Calculated properties

When one impact of a neutral 25 eV F atom on freestanding monolayer h-BN (incident along the normal, on a line that passes 0.71 Å from B at the top and 0.73 Å from N at the top, slab at 0 K, depths below the host's highest atom, negative above it) is calculated with r2SCAN molecular dynamics (remark: one trajectory, not a mean), the depth of the projectile (at 0.6 fs) is -2.96 Å, the depth of the projectile (at 4.5 fs) is -2.33 Å, the depth of the projectile (at 8.4 fs) is -1.70 Å, the depth of the projectile (at 12.4 fs) is -1.08 Å, the depth of the projectile (at 15.1 fs) is -0.75 Å and the depth of the projectile (at 20.8 fs) is -0.43 Å. We ran r2SCAN molecular dynamics on one impact of a neutral 25 eV He atom on uncovered W(100) substrate (incident along the normal, on a line that passes 1.86 Å from W at the top and 1.91 Å from W at the top, slab at 0 K, depths below the host's highest atom, negative above it) (remark: one trajectory, not a mean) and found that its depth of the projectile (at 276.2 fs) is 5.82 Å. When one impact of a neutral 50 eV Ar atom on bare TiN(100) (incident along the normal, aimed at a point 0.1 Å from the highest Ti atom, on a line that passes 0.10 Å from Ti 0.2 Å below the top and 0.10 Å from N 2.2 Å below the top, slab at 0 K, depths below the host's highest atom, negative above it) is calculated with r2SCAN molecular dynamics (remark: one trajectory, not a mean), the depth of the projectile (at 30.2 fs) is -0.99 Å, the depth of the projectile (at 46.9 fs) is -1.61 Å, the depth of the projectile (at 61.9 fs) is -2.24 Å, the depth of the projectile (at 75.8 fs) is -2.84 Å, the depth of the projectile (at 90.8 fs) is -3.50 Å and the depth of the projectile (at 106.1 fs) is -4.16 Å. When one impact of a neutral 25 eV Ar atom on hydroxylated monoclinic HfO2(-111), with 2.3 terminal OH, 2.3 bridging OH and 2.3 H2O per nm² (incident along the normal, on a line that passes 1.16 Å from H 0.2 Å above the top and 1.18 Å from O 0.3 Å below the top, slab at 0 K, depths below the host's highest atom, negative above it) is calculated with r2SCAN molecular dynamics (remark: one trajectory, not a mean), the depth of the projectile (at 42.1 fs) is 0.79 Å, the depth of the projectile (at 51.6 fs) is 1.29 Å, the depth of the projectile (at 59.4 fs) is 1.48 Å, the depth of the projectile (at 71.3 fs) is 1.31 Å, the depth of the projectile (at 97.1 fs) is 0.18 Å and the depth of the projectile (at 107.7 fs) is -0.39 Å.